First-principles data

formula & symmetry & case & functional & result \\
\hline
zinc-blende AlAs & F-43m & +2% biaxial strain in the (111) plane, other dimensions held & MS2 & directionally averaged hole effective mass (harmonic mean) 0.275 m_e; energy relative to the unstrained structure 10.56 meV atom⁻¹; ⟨σ$_{∥}$⟩ (tension positive) 3.547 GPa \\
cubic ordered AlSb$_{0.25}$As$_{0.75}$ & P$\bar{4}$3m, No. 215 & - & DFT-LDA & directionally averaged hole effective mass (harmonic mean) 0.198 m_e; Hill shear modulus 37.85 GPa; isotropic Young's modulus in the Voigt–Reuss–Hill (VRH) scheme 96.15 GPa; highest Γ-point phonon frequency of the simulation cell 388.1 1/cm; formation energy referenced to the F$\bar{4}$3m phases of AlAs and AlSb 26.41 meV atom⁻¹; Poisson's ratio (Hill) 0.270 \\